Computed values

Calculations on TiNiPdCu [I-4m2] with r2SCAN yield an electrons per atom (filled shells, Cu 3d) of 9.7 and a band centre from the Fermi level (filled shells, Cu 3d) of -3.20 eV.
Calculations on Na3Fe(NH3)(CN)5·7H2O [P-1] with r2SCAN+rVV10 yield an electrons per atom (filled shells, Fe 3d) of 6.8, a band centre from the valence band top (filled shells, Fe 3d) of -1.19 eV, an electrons per atom (filled shells, C 2p) of 2.5, a band centre from the valence band top (filled shells, C 2p) of -3.90 eV, an electrons per atom (filled shells, O 2p) of 5.0 and a band centre from the valence band top (filled shells, O 2p) of -4.75 eV.
Calculations on EuSrI4 [P2/m] with r2SCAN+rVV10 yield an electrons per atom (filled shells, Eu 5d) of 1.3, an electrons per atom (filled shells, Eu 4f) of 7.0, a band centre from the valence band top (filled shells, Eu 4f) of -0.08 eV, an electrons per atom (filled shells, I 5p) of 5.5 and a band centre from the valence band top (filled shells, I 5p) of -3.73 eV.
Calculations on Sc3GeN [Pm-3m] with r2SCAN yield an electrons per atom (filled shells, N 2p) of 4.2 and a band centre from the Fermi level (filled shells, N 2p) of -4.93 eV.
Calculations on AuPt2Pd [R-3m] with r2SCAN yield an electrons per atom (filled shells, Pd 4d) of 9.2, a band centre from the Fermi level (filled shells, Pd 4d) of -2.58 eV, an electrons per atom (filled shells, Pt 5d) of 9.0, a band centre from the Fermi level (filled shells, Pt 5d) of -3.00 eV, an electrons per atom (filled shells, Au 5d) of 9.7 and a band centre from the Fermi level (filled shells, Au 5d) of -4.26 eV.
Calculations on In6Zr5Hf [Immm] with r2SCAN yield an electrons per atom (filled shells, In 5p) of 2.3 and a band centre from the Fermi level (filled shells, In 5p) of -2.85 eV.
With r2SCAN, we obtain for Ni2PdSn4 [R-3m] an electrons per atom (filled shells, Ni 3d) of 8.9, a band centre from the Fermi level (filled shells, Ni 3d) of -2.07 eV, an electrons per atom (filled shells, Pd 4d) of 9.3, a band centre from the Fermi level (filled shells, Pd 4d) of -3.47 eV, an electrons per atom (filled shells, Sn 5s) of 1.5 and a band centre from the Fermi level (filled shells, Sn 5s) of -7.52 eV.
With r2SCAN, we obtain for ScPtAlSi [C2/m] an electrons per atom (filled shells, Sc 3d) of 1.9, a band centre from the Fermi level (filled shells, Sc 3d) of -2.66 eV, an electrons per atom (filled shells, Pt 5d) of 9.0, a band centre from the Fermi level (filled shells, Pt 5d) of -4.91 eV, an electrons per atom (filled shells, Al 3p) of 2.4 and a band centre from the Fermi level (filled shells, Al 3p) of -3.99 eV.
With r2SCAN, we obtain for In3Y7N2 [Cmmm] an electrons per atom (filled shells, N 2p) of 4.1 and a band centre from the Fermi level (filled shells, N 2p) of -3.93 eV.
Calculations on Dy5Ge3C [P63/mcm] with r2SCAN yield an electrons per atom (filled shells, Dy 5d) of 2.0, an electrons per atom (filled shells, Ge 4s) of 1.4, a band centre from the Fermi level (filled shells, Ge 4s) of -8.03 eV, an electrons per atom (filled shells, Ge 4p) of 3.2, a band centre from the Fermi level (filled shells, Ge 4p) of -1.79 eV and an electrons per atom (filled shells, C 2p) of 3.2.
Calculations on Ni7Ca3B2 [R-3m] with r2SCAN yield an electrons per atom (filled shells, Ni 3d) of 8.9, a band centre from the Fermi level (filled shells, Ni 3d) of -1.98 eV, an electrons per atom (filled shells, B 2p) of 2.8 and a band centre from the Fermi level (filled shells, B 2p) of -4.29 eV.
With r2SCAN+rVV10, we obtain for AuRbSeS2 [C2/c] an electrons per atom (filled shells, S 3p) of 4.6 and a band centre from the valence band top (filled shells, S 3p) of -2.86 eV.
Calculations on Ca2Ni3PtSb4 [P-4m2] with r2SCAN yield an electrons per atom (filled shells, Sb 5p) of 3.8 and a band centre from the Fermi level (filled shells, Sb 5p) of -3.79 eV.
Calculations on ZnGeO3 [Pmma] with r2SCAN yield an electrons per atom (filled shells, O 2p) of 5.1 and a band centre from the valence band top (filled shells, O 2p) of -3.66 eV.
Calculations on Y3InSe2 [Immm] with r2SCAN+rVV10 yield an electrons per atom (filled shells, Y 4d) of 2.1, a band centre from the Fermi level (filled shells, Y 4d) of -2.93 eV, an electrons per atom (filled shells, In 5s) of 1.2, a band centre from the Fermi level (filled shells, In 5s) of -5.60 eV, an electrons per atom (filled shells, In 5p) of 2.5 and a band centre from the Fermi level (filled shells, In 5p) of -1.35 eV.
With r2SCAN+U, we obtain for orthorhombic MnGdO3 an electrons per atom (filled shells, O 2p) of 5.0 and a band centre from the valence band top (filled shells, O 2p) of -3.73 eV.
With r2SCAN+rVV10, we obtain for Ac3AsS5Cl2 [Cc] an electrons per atom (filled shells, Ac 6d) of 1.7, an electrons per atom (filled shells, Ac 5f) of 0.5, a band centre from the valence band top (filled shells, Ac 5f) of -2.24 eV, an electrons per atom (filled shells, As 4s) of 1.7, a band centre from the valence band top (filled shells, As 4s) of -10.16 eV and an electrons per atom (filled shells, As 4p) of 2.7.
With r2SCAN, we obtain for Ir3Hf5 [P6122] an electrons per atom (filled shells, Hf 5d) of 3.0, a band centre from the Fermi level (filled shells, Hf 5d) of -2.61 eV, an electrons per atom (filled shells, Ir 5d) of 7.9 and a band centre from the Fermi level (filled shells, Ir 5d) of -3.40 eV.
With r2SCAN, we obtain for RhMnZr2 [Fm-3m] an electrons per atom (filled shells, Zr 4d) of 3.1, a band centre from the Fermi level (filled shells, Zr 4d) of -2.35 eV, an electrons per atom (filled shells, Mn 3d) of 5.7, a band centre from the Fermi level (filled shells, Mn 3d) of -2.58 eV, an electrons per atom (filled shells, Rh 4d) of 8.3 and a band centre from the Fermi level (filled shells, Rh 4d) of -3.20 eV.
With r2SCAN, we obtain for VCo2Zn [P4/mmm] an electrons per atom (filled shells, V 3d) of 4.0, a band centre from the Fermi level (filled shells, V 3d) of -2.49 eV, an electrons per atom (filled shells, Co 3d) of 7.9, a band centre from the Fermi level (filled shells, Co 3d) of -2.35 eV, an electrons per atom (filled shells, Zn 3d) of 10 and a band centre from the Fermi level (filled shells, Zn 3d) of -7.28 eV.
With r2SCAN, we obtain for ZrSb2 [Pnnm] an electrons per atom (filled shells, Zr 4d) of 3.2, a band centre from the Fermi level (filled shells, Zr 4d) of -2.42 eV, an electrons per atom (filled shells, Sb 5s) of 1.6, a band centre from the Fermi level (filled shells, Sb 5s) of -9.67 eV, an electrons per atom (filled shells, Sb 5p) of 3.4 and a band centre from the Fermi level (filled shells, Sb 5p) of -3.24 eV.
With r2SCAN, we obtain for CoMgY2La [P4/mmm] an electrons per atom (filled shells, La 5d) of 2.6, a band centre from the Fermi level (filled shells, La 5d) of -1.66 eV, an electrons per atom (filled shells, La 4f) of 0.2, a band centre from the Fermi level (filled shells, La 4f) of -1.22 eV, an electrons per atom (filled shells, Y 4d) of 2.0 and a band centre from the Fermi level (filled shells, Y 4d) of -1.50 eV.
With r2SCAN, we obtain for NbRu3Ba4O12 [R-3m] an electrons per atom (filled shells, Ba 5p) of 5.9, a band centre from the Fermi level (filled shells, Ba 5p) of -12.51 eV, an electrons per atom (filled shells, Ru 4d) of 6.0, a band centre from the Fermi level (filled shells, Ru 4d) of -3.65 eV, an electrons per atom (filled shells, Nb 4d) of 2.6 and a band centre from the Fermi level (filled shells, Nb 4d) of -5.37 eV.
Calculations on Sr7Ca2Al3O12F3 [P1] with r2SCAN yield an electrons per atom (filled shells, Al 3p) of 0.7, a band centre from the valence band top (filled shells, Al 3p) of -2.64 eV, an electrons per atom (filled shells, O 2p) of 5.3, a band centre from the valence band top (filled shells, O 2p) of -1.65 eV, an electrons per atom (filled shells, F 2p) of 5.8 and a band centre from the valence band top (filled shells, F 2p) of -4.62 eV.
Calculations on AcRbSiO4 [P21/m] with r2SCAN yield an electrons per atom (filled shells, Si 3p) of 0.9, a band centre from the valence band top (filled shells, Si 3p) of -3.22 eV, an electrons per atom (filled shells, O 2p) of 5.0 and a band centre from the valence band top (filled shells, O 2p) of -1.67 eV.
Calculations on SnNiCu2S4 [C2] with r2SCAN yield an electrons per atom (filled shells, Sn 5p) of 2.0, an electrons per atom (filled shells, S 3p) of 4.8 and a band centre from the Fermi level (filled shells, S 3p) of -4.36 eV.
Calculations on C26H24Br2CuN4O8 [P-1] with r2SCAN+rVV10 yield an electrons per atom (filled shells, C 2p) of 2.6, a band centre from the valence band top (filled shells, C 2p) of -5.43 eV, an electrons per atom (filled shells, O 2p) of 4.8, a band centre from the valence band top (filled shells, O 2p) of -3.70 eV, an electrons per atom (filled shells, Br 4p) of 5.0 and a band centre from the valence band top (filled shells, Br 4p) of -2.62 eV.
With r2SCAN+rVV10, we obtain for RbTaTe3 [P63/mmc] an electrons per atom (filled shells, Rb 4p) of 6.0, a band centre from the Fermi level (filled shells, Rb 4p) of -11.70 eV, an electrons per atom (filled shells, Ta 5d) of 3.9, an electrons per atom (filled shells, Te 5s) of 1.8, a band centre from the Fermi level (filled shells, Te 5s) of -11.02 eV and an electrons per atom (filled shells, Te 5p) of 4.5.
Calculations on Tl6SeO12 [R-3] with r2SCAN yield an electrons per atom (filled shells, O 2p) of 4.9 and a band centre from the Fermi level (filled shells, O 2p) of -2.35 eV.
With r2SCAN, we obtain for Fe6MnGe [P-6m2] an electrons per atom (filled shells, Mn 3d) of 5.5, a band centre from the Fermi level (filled shells, Mn 3d) of -3.80 eV, an electrons per atom (filled shells, Fe 3d) of 6.8, a band centre from the Fermi level (filled shells, Fe 3d) of -2.59 eV, an electrons per atom (filled shells, Ge 4s) of 1.5 and a band centre from the Fermi level (filled shells, Ge 4s) of -9.93 eV.
With r2SCAN+rVV10, we obtain for AlCa3Na3As4 [P63mc] an electrons per atom (filled shells, Al 3p) of 2.1, an electrons per atom (filled shells, As 4s) of 1.7, a band centre from the valence band top (filled shells, As 4s) of -9.92 eV, an electrons per atom (filled shells, As 4p) of 4.7 and a band centre from the valence band top (filled shells, As 4p) of -1.62 eV.
Calculations on C11H19Cl4N3O2Sn [P-1] with r2SCAN+rVV10 yield an electrons per atom (filled shells, Cl 3p) of 5.5 and a band centre from the valence band top (filled shells, Cl 3p) of -1.10 eV.